When Sc2TiRu3Si3 (Cm) is calculated with r2SCAN, the lattice parameter a is 6.808 Å, the lattice constant b is 11.70 Å and the cell parameter along the c axis is 3.365 Å. When a ruthenium-for-iron substitution (8-fold site) in xifengite (Fe<sub>5</sub>Si<sub>3</sub>) (on 1 of 20 sublattice sites) is calculated with r2SCAN, the lattice parameter a is 6.737 Å, the cell parameter along the c axis is 4.713 Å, the average of the 8 shortest interatomic distances from the doping site is 2.425 Å and the change in average atomic volume is 1.852 %. We ran r2SCAN on a bismuth-for-mercury substitution in MgHg<sub>2</sub>SSe<sub>2</sub> (Cmc2<sub>1</sub>) (on 1 of 12 sublattice sites) and found that its lattice parameter a is 12.89 Å, its lattice constant b is 7.419 Å, its cell parameter along the c axis is 6.924 Å, its average of the 4 shortest interatomic distances from the doping site is 2.831 Å and its change in average atomic volume is 1.732 %. When OsTlO<sub>3</sub> (R-3) is calculated with r2SCAN, the lattice parameter a is 5.341 Å, the cell parameter along the c axis is 20.51 Å, the ρ<sub>calc</sub> is 8.701 g/cm^3, the mean NN distance is 2.063 Å and the minimum interatomic distance is 1.948 Å.